| Formula | Functional | Remark | Electronic dielectric constant | Static dielectric constant |
|---|---|---|---|---|
| glassy Ga5Ge25Se70 (at.%) | r2SCAN+rVV10 | a learned potential made the glass | 6.18 | 8.82 |
| amorphous In43Ge22Sn19Si16 oxide | r2SCAN+rVV10 | a learned potential made the glass | 3.67 | 12.1 |
| glassy TiO2–Ta2O5–Nb2O5 (75.8 mol% TiO2, 20.5 mol% Ta2O5, 3.7 mol% Nb2O5) | r2SCAN+rVV10 | a learned potential made the glass | 5.08 | 26.8 |
| glassy TiO2–La2O3 (90.1 mol% TiO2, 9.9 mol% La2O3) | r2SCAN+rVV10 | a learned potential made the glass | 5.31 | 32.1 |
| glassy SnO2–ZnO–Ga2O3–Al2O3 (64.4 mol% SnO2, 22.6 mol% ZnO, 7.9 mol% Ga2O3, 5.1 mol% Al2O3) | r2SCAN+rVV10 | a learned potential made the glass | 3.98 | 13.9 |
| glassy Ta2O5–Bi2O3–TiO2–BaO (47.2 mol% Ta2O5, 15.4 mol% Bi2O3, 26 mol% TiO2, 11.4 mol% BaO) | r2SCAN+rVV10 | a learned potential made the glass | 4.48 | 24.8 |
| glassy La2O3–HfO2–Ta2O5 (45.5 mol% La2O3, 50.7 mol% HfO2, 3.7 mol% Ta2O5) | r2SCAN+rVV10 | a learned potential made the glass | 4.38 | 26.8 |
| glassy 82.9SiO2·11.5B2O3·4.3Na2O·1.3Al2O3 | r2SCAN+rVV10 | a learned potential made the glass | 2.17 | 4.38 |
| glassy In2O3-ZnO-SnO2 (molar ratio 29.9:45.5:24.7) | r2SCAN+rVV10 | a learned potential made the glass | 4.42 | 15.3 |
| glassy Ge17Si15As8Se60 (at.%) | r2SCAN+rVV10 | a learned potential made the glass | 6.26 | 8.82 |
| glassy Al2O3–Bi2O3 (57 mol% Al2O3, 43 mol% Bi2O3) | r2SCAN+rVV10 | a learned potential made the glass | 4.00 | 18.1 |
| amorphous Si52B30Ca10La8 oxide | r2SCAN+rVV10 | a learned potential made the glass | 2.40 | 5.97 |
| glassy ZnO–SiO2–SnO2–WO3 (47 mol% ZnO, 21 mol% SiO2, 17 mol% SnO2, 15 mol% WO3) | r2SCAN+rVV10 | a learned potential made the glass | 3.56 | 11.0 |
| amorphous Sb34Ge5Se56S5 | r2SCAN+rVV10 | a learned potential made the glass | 9.35 | 24.3 |
| glassy SiO2–MgO–P2O5 (76.3 mol% SiO2, 20.6 mol% MgO, 3.1 mol% P2O5) | r2SCAN+rVV10 | a learned potential made the glass; the cells have voids | 2.26 | 4.86 |
| glassy Al2O3–Ta2O5–TiO2–SiO2 (40 mol% Al2O3, 13.8 mol% Ta2O5, 26.2 mol% TiO2, 20 mol% SiO2) | r2SCAN+rVV10 | a learned potential made the glass | 3.45 | 10.9 |